MgSO4 (Pnma) by HSE06 => calculated minimum direct band gap 8.02 eV, calculated band gap in the presence of spin-orbit coupling 8.01 eV
Y3GaC (Pm-3m) by r2SCAN => DOS-weighted average of E − EF over occupied C 2p states -1.96 eV
Au7In2Ga2 (C2/m) by r2SCAN => CIE L* 88, color coordinate a* 1, CIELAB yellow-blue coordinate b* 0.00, CIELAB chroma 1
Na3Y3ZrS8 (R-3m) by r2SCAN => m*_DOS (electrons) 0.83 mₑ, NC (300 K) 1.9e+19 cm⁻³, spacing of the two lowest CBs 0.11 eV, mh* 1.0 mₑ, m*_DOS,h 2.5 mₑ, valence-band effective DOS at 300 K 1e+20 cm⁻³
Pd15CuBi4 (P4/mmm) by r2SCAN => interband ε2 at 0.5 eV 65, interband ε2 at 0.75 eV 57, interband ε2 at 1 eV 52, interband ε2 at 1.25 eV 41, interband ε2 at 1.5 eV 38, interband ε2 at 2 eV 35
Al2TeSeCl2 (Cm) by HSE06 => calculated Eg 3.28 eV
Zn(VO)2(PO4)2 (Fdd2) by HSE06 => calculated Eg 3.13 eV
copper monotelluride (CuTe) (C2/m) by r2SCAN => absorption cross section per unit volume of a small sphere in water from 400 to 700 nm 23 μm²/μm³, absorption cross section per unit volume of a small sphere in water from 700 to 1350 nm 11 μm²/μm³
K3Au2 (Immm) by r2SCAN => density of states at the Fermi level 0.34 per eV per atom
Zr(SO4)2 (Pnma) by r2SCAN => avg. Bader vol. (Zr) 10.0 Å^3, avg. Bader vol. (S) 3.3 Å^3, avg. Bader vol. (O) 14.1 Å^3
InUS4 (P2/m) by HSE06 => calculated Eg 2.33 eV
Y2NiAuC (P4/mmm) by r2SCAN => nearest-neighbour Ni–C distance 1.83 Å, nearest-neighbour Y–C distance 2.50 Å, nearest-neighbour Y–Au distance 3.09 Å